Calculated properties

compound	space group	case	theory	result	expt.
LaSbS	P4/nmm	-	r2SCAN+rVV10	mean atomic volume 26.3 Å³ per atom	-
Mg5HgTl3Al	P4mm	-	PBE	calculated E_gap 0.00 eV	-
LaAcTe	I4/mmm	-	r2SCAN+rVV10	total magnetic moment per atom 0.00 μ_B/atom	-
β-mercury(II) chromate	-	-	r2SCAN+rVV10	total magnetic moment per atom 0.00 μ_B/atom	-
HfNb3Ga2C2	P3m1	-	PBEsol	maximum-to-minimum directional resistivity ratio 1.75; phonon-limited resistivity along the most conductive direction at room temperature 24.91 μΩ-cm; line resistivity at 8 nm linewidth and 300 K (square cross-section) 40.2 μΩ-cm; Drude relaxation time at room temperature 14.4 fs; PBEsol plasma energy 3.42 eV; Ziman resistivity ρ_e-ph at T = 77 K 3.85 μΩ-cm	-
NaAsTe2	C2/c	-	HSE06	calculated E_gap 1.16 eV	-
Pd2TeI2	I4_1/amd	-	r2SCAN+rVV10	D_calc 4.82 g/cm3; decomposition energy (negative if stable) 160 meV atom⁻¹; cohesive energy E_c 3.02 eV per atom	-
In2Te	I4/mmm	-	r2SCAN+rVV10	hyperbolic bandwidth 0.00 eV; CIELAB chroma C*_ab 4; color coordinate L* 85; red–green coordinate a* -3; b* color value (+ yellow, − blue) 2; minimum plasma frequency over polarization directions 4.99 eV	-
BaCN2	R3m	-	r2SCAN	heat of formation -0.90 eV per atom	BaCN2 (phase not stated): formation enthalpy = -63.6 kcal/mol (298 K)
tungsten(VI) oxytetrabromide (WOBr4)	I4	start: r²SCAN	GW (G₀W₀@r2SCAN)	calculated E_gap 2.20 eV	-
BaAl2F8	C2/m	-	HSE06	calculated E_gap 9.61 eV	-
HoZrN2	R-3m	-	r2SCAN	heat of formation -2.01 eV per atom	-
RbAuTe	Pmma	-	r2SCAN, of the electrons alone, at long wavelengths	double refraction 0.730	-
CuTaO3	R-3c	-	r2SCAN+rVV10	mean atomic volume 10.9 Å³ per atom	-
AcRhH3	Pm-3m	-	r2SCAN	total magnetic moment per atom 0.00 μ_B/atom	-
La3O2NSe	R3m	-	r2SCAN	optical permittivity ε_opt 6.01; min. optical phonon freq. (Γ point) 71 cm^-1; maximum phonon frequency ω_max at Γ (with NAC) 501 cm^-1	-
PdAgPb4	I422	-	r2SCAN	mean atomic volume 24.8 Å³ per atom	-
TaW3B4	Pmm2	-	r2SCAN	D_calc 15.26 g/cm3; decomposition energy (negative if stable) 11 meV atom⁻¹; cohesive energy E_c 7.58 eV per atom; density of states at the Fermi level 0.31 per eV per atom	-
KZn(SO4)Cl	P4/n	-	PBEsol	D_calc 2.91 g/cm3	-
YNbN2	P6_3/mmc	-	r2SCAN	mean atomic volume 12.2 Å³ per atom	-
RuSi3As3	Cm	-	r2SCAN	mean atomic volume 18.5 Å³ per atom	-
Sr3ScSbSe3	P4/mmm	-	r2SCAN+rVV10	D_calc 4.76 g/cm3; cohesive energy E_c 4.60 eV per atom	-
lanthanum trialuminide (LaAl3)	Pm-3m	-	r2SCAN	total magnetic moment per atom 0.00 μ_B/atom	-
LaAcO2Te	I4mm	-	r2SCAN	heat of formation -3.29 eV per atom	-
chalcopyrite lithium indium ditelluride	-	-	r2SCAN, for one domain at 0 K	unsigned longitudinal piezoelectric modulus d in the c direction 0.0 pC/N	-
AcSn2	Cmcm	-	PBE	mean atomic volume 33.3 Å³ per atom	-
In3AsSe3	Cm	-	DD-r2SCANH with spin-orbit coupling	calculated E_gap 1.47 eV	-
Tl2FeGaSe4	I-42m	-	r2SCAN+rVV10	maximum local magnetic moment 3.64 μB; saturation magnetization 0.00 T; energy advantage of parallel spin alignment over the best alternative arrangement -46 meV per magnetic atom	-
NaLuSe2	R-3m	-	AMSET (r2SCAN's bands fitted to HSE06's, with spin-orbit coupling)	Seebeck coefficient calculated with AMSET at room temperature and an electron concentration of 10¹⁹ cm⁻³ -313 uV/K; AMSET n-type conductivity at room temperature for n = 10¹⁹ cm⁻³ 90 S/cm; electron drift mobility along the second-best axis at room temperature from AMSET 32 cm2/V·s; polar optical phonon scattering rate of electrons in the pure crystal at room temperature 135.4 per ps; relative contribution of polar optical phonons to electron scattering in the pure crystal at room temperature 99 %	-
KGeBrCl2	Pna2_1	-	r2SCAN	mean atomic volume 30.3 Å³ per atom	-
LuHg8Ga	R-3m	compare: mixture	PBE	DFT-PBE atomic volume 24.49 Å³ per atom; PBE formation energy -0.056 eV per atom	-
KTiNi5Te2	P4/mmm	-	r2SCAN+rVV10	heat of formation -0.43 eV per atom	-